Simulation summary

Q: What does DFT (LDA) give for Te substituting for S (site 1 of 3) in a sheet of Hf2Pt2S3Se5 (1 in 9)?
A: The ionization potential is 5.8 eV.

Task: estimate the r2SCAN+rVV10 result for a neutral potassium monovacancy (V(K)) in triclinic KH4MnO2Cl3 [P-1, no. 2] (cell size N_atoms = 44).
Answer: computed widest gap near the Fermi level 3.040 eV and computed gap between filled and empty levels 0.000 eV

Q: What does DFT-r2SCAN give for LaLu5IrTe2 [Amm2]?
A: The formation energy is -0.9 eV/atom.

Q: What does N12-SX give for trigonal K3Cl2I(11-20) surface [P-3m1, no. 164] (film 9.2 angstroms in thickness)?
A: The electron affinity is 1.4 eV.